## IrNaS2 (space group R-3m)
DFT (PBEsol) results
remark: without LO-TO splitting
highest Γ-point phonon frequency: 343 cm-1